{"formula": "SnSSe", "sg": "P3m1", "case": "ordered P3m1 structure with 10% unlike-atom pairs", "xc": "PBE+D3(BJ)", "volume [Å³ per atom]": 24}